α-quartz SiO2 (P3221), C on the O site adjacent to a Li interstitial defect, net magnetization 2 μB (q = +1), 1 μB (q = 0), metastable geometry for q = 0
functional: DFT-r2SCAN
remark: the pair isn't bound at some charges; this method missed its lab check
transition level above valence band (+1/0): 2.58 eV
transition level below conduction band (+1/0): 4.03 eV